Computed values

formula	space group	theory	shear modulus [GPa]	Young's modulus [GPa]
tetragonal Cu<sub>2</sub>LuO<sub>4</sub>	I4<sub>1</sub>/a, no. 88	r2SCAN+U	77	202